Simulation summary

[DFT (r2SCAN)] Sc5Ni4Ag (space group P4/mmm): elastic modulus c11 = 165 GPa, elastic modulus c12 = 78.3 GPa, elastic modulus c13 = 86.6 GPa, elastic modulus c33 = 144 GPa, elastic modulus c44 = 45.5 GPa, elastic modulus c66 = 45.1 GPa